Calculated properties

Within r²SCAN+rVV10, a Zr atom (in C9H17N2Zr; bonded to 2 N and 5 C, and to 3 O of the surface) of the adsorbed product of the step O-H* + ZrCp(NMe2)3 → O-Zr(C5H5)(NMe2)2* + HNMe2 on hydroxylated β-Ga2O3(010), with 5.8 terminal OH and 5.8 bridging OH per nm² (coverage 0.73 per nm²) (remark: the product may have lower forms) is found to have a height along the surface normal, measured from the adsorbate-free slab's topmost heavy atom of 0.6 Å.